Within GGA-PBEsol, RhCu3 (100) (space group I4/mmm, no. 139) (5.5 Å film) is found to have a DOS within ~0.2 eV of EF of 1.123 states/eV per atom.